GGA-PBEsol predicts that a Sb<sub>Mg</sub> center in MgO (magnesium monoxide) (Fm-3m, no. 225) (q = -1) has an on-site force constant of Sb along the softest direction of 11.4 eV/Å², an on-site force constant of Sb along the intermediate principal axis of 16.3 eV/Å² and a largest eigenvalue of the on-site force-constant matrix of Sb of 16.3 eV/Å².

r²SCAN predicts that a Sb<sub>Zn</sub> center in ZnInGaO<sub>4</sub> (IGZO) (R3m, no. 160) (ordered model, q = +2, S = 1/2) has an on-site force constant of Sb along the softest direction of 23.2 eV/Å², an on-site force constant of Sb along the intermediate principal axis of 25.9 eV/Å² and a largest eigenvalue of the on-site force-constant matrix of Sb of 25.9 eV/Å².